Simulation summary

the gas-phase dissociative ionization e⁻ + AlCl(OiPr) → AlCl⁺ + OiPr + 2 e⁻ was studied in r2SCAN-D4//ωB97X-D3(BJ) (remark: not checked against measurements), where its 0 K thermochemical limit for the reaction equals 11.98 eV.
electron-induced heterolytic cleavage of gas-phase HfI into the Hf cation and the I anion was studied in CCSD(T)//ωB97X-D3(BJ) (remark: not checked against measurements; an atom's spin-orbit lowering may be too small), where its 0 K thermochemical limit for the reaction equals 6.95 eV.
Within PBE0-D3(BJ)//ωB97X-D3(BJ), the gas-phase ion-pair formation e⁻ + TeH → Te⁺ + H⁻ + e⁻ (remark: not checked against measurements) is found to have a 0 K thermochemical limit for the reaction of 11.12 eV.
Within CCSD(T)//ωB97X-D3(BJ), the dissociative attachment process e + MoO2ClBr → Br⁻ + MoO2Cl in the gas phase (remark: not checked against measurements; some of this molecule's thresholds have a large triples correction) is found to have a 0 K thermochemical limit for the reaction of 0.31 eV.
Within ωB97M-V//ωB97X-D3(BJ), the gas-phase dissociative electron attachment e⁻ + Si(nPr)Cl → Si(nPr)⁻ + Cl (remark: not checked against measurements) is found to have a 0 K thermochemical limit for the reaction of 3.87 eV.
Within ωB97M-V//ωB97X-D3(BJ), the gas-phase dissociative ionization e⁻ + BMe3(PH3) → BMe2(PH3)⁺ + CH3 + 2 e⁻ (remark: not checked against measurements) is found to have a 0 K thermochemical limit for the reaction of 9.06 eV.
the gas-phase ion-pair formation e⁻ + ZrMeCl → ZrCl⁺ + CH3⁻ + e⁻ was studied in CCSD(T)//ωB97X-D3(BJ) (remark: not checked against measurements; a ground state's spin is unsure), where its 0 K thermochemical limit for the reaction equals 9.60 eV.
Within B2GP-PLYP-D3(BJ)//ωB97X-D3(BJ), dissociative electron capture by gaseous CH3CHF2 to give CH3CHF⁻ and atomic fluorine (parent molecule: 1,1-difluoroethane) (remark: not checked against measurements) is found to have a 0 K thermochemical limit for the reaction of 5.11 eV.